r²SCAN gives a Ga atom (bonded to 4 O at 1.83 to 1.86 Å) in low-density a-InGaZnO4 (ρ = 5.24 g/cm³) (defect-free, quenched sample 7) (remark: such values missed their lab check; a learned potential made the glass) a quadrupole interaction constant C_Q of the ⁷¹Ga nucleus of 12.8 MHz and an electric field gradient asymmetry parameter of 0.42.